First-principles data

OsTeSe (P2_13) / r2SCAN+rVV10 / average volume per atom 19.9 Å³ per atom
wurtzite BAs(10-13) slab / r2SCAN+rVV10 / surface energy σ 1.86 J m⁻²
PbCu16Al16Te15S16 (P1) / B3LYP / net magnetic moment μ 0.00 μB per atom
Rh4CuZn5 (P4/m) / r2SCAN / bulk modulus 179 GPa
Sr2ZnSnN2 (P4mm) / r2SCAN / elastic shear modulus 34 GPa / modulus of elasticity in tension 86 GPa
Al3F11 (P21/c) / PBE0 / net magnetic moment μ 0.00 μB per atom
PaPt5Si(112) slab (P4/mmm) / r2SCAN / surface energy σ 1.38 J m⁻²
OsIr(102) slab (P4/nmm), slab: large / learned potential, on a structure that it relaxed and DFT didn't / N adsorption energy from a machine-learned potential (geometry optimized with that potential, not DFT) -0.85 eV / O adsorption energy from a machine-learned potential (geometry optimized with that potential, not DFT) -0.02 eV / adsorption energy of N relative to that of O from a machine-learned potential, on a structure relaxed with that potential rather than DFT -0.83 eV
ScAl2BO6 (Pnma) / r2SCAN / bulk modulus 213 GPa
Co2MnSn(311) slab (Fm-3m) / r2SCAN / workfunction 4.24 eV
SrMgHf2O6 (P42/nmc) / r2SCAN+U, scaled to measurement / Mn²⁺ emission energy (r2SCAN+U) 2.47 eV
AgHf3Ti6S18(0001) slab (P-3m1), slab: large / r2SCAN / F adsorption energy (r2SCAN) 0.09 eV
Ru2O5 (C2/c) / r2SCAN / enthalpy of formation -1.03 eV per atom
BaZr6C3O6 (P-31m) / PBEsol / elastic shear modulus 67 GPa / modulus of elasticity in tension 168 GPa
HfMo7N12(023) slab (Cm) / PBEsol / surface energy σ 1.95 J m⁻²
Sc8WN10 (C2/m) / r2SCAN / bulk modulus 205 GPa